Computed values

formula, space group, case, theory, result
triclinic Bi2Te2S, "P-1, triclinic", "neutral tellurium on the bismuth site (6-fold site), 30-atom cell", WC, theoretical ε(lowest unoccupied) − ε(highest occupied) 0.000 eV
orthorhombic Ag2MgGeS4, "Pmn21, orthorhombic", "silicon-for-germanium substitution, 1 in 4", DFT-r2SCAN, unit cell dimension a 7.655 angstrom; b 7.057 angstrom; c 6.571 angstrom; average nearest-neighbor distance at the 4-coordinate dopant site 2.139 angstrom; lattice volume change on a per-atom basis -0.769 %
orthorhombic Au2Y7Te2, "Imm2, orthorhombic", "aluminum-for-gold substitution, 1 in 6", DFT-r2SCAN, N(E) within ~0.4 eV of EF 0.853 states/eV per atom
La6Ag2Zn, P-3m1, "(10-10) surface, 14.1 Å film", DFT-r2SCAN, nearest-neighbor distance averaged over all atoms 3.167 angstrom; slab thickness between the outermost nuclei 13.67 angstrom; minimum nearest-neighbour distance 3.053 angstrom